Computed values

formula, symmetry, case, method, remark, result
Li₂O, Pn3̄m, -, DFT-PBE, -, lowest optical phonon at the zone centre (negative if imaginary) 30.64 cm⁻¹
Pd3Bi2S2, R-3m, +1.2% shear strain between [0001] and [1-100], SevenNet-0 (machine-learned potential), -, energy relative to the unstrained cell 0.134 meV/atom; shear stress 0.166 GPa
Zn₆S₂Se₃Te, P3m1, sheared by +4.5% between the [0001] and [11̄00] axes, HSE06@PBE, -, theoretical band gap 1.14 eV
RuNbO₄, Cmmm, sheared by +0.75% between the [001] and [010] axes, DFT-PBE, -, density of states within about 0.2 eV of the Fermi level 0.563 states/eV per atom; spin polarisation near the Fermi level -45.48 %; largest spin moment on one atom 0.815 μB; energy relative to the unstrained cell 0.123 meV/atom; shear stress 0.463 GPa
SnZnS₂, P6̄m2, 1.5 GPa, optB88-vdW, -, theoretical band gap 0.00 eV
ScGa₃O₆, Cm, -, DFT (LDA), doubtful, hole mass (harmonic mean over directions) 1.039 m_e
NaAgHgTe2, P-4m2, -, DFT-PBEsol, -, bulk modulus 39 GPa
MnFe2Ni3, Pmma, +1.5% uniaxial strain along [001], MEAM (force field), -, volume 11.6 Å³ per atom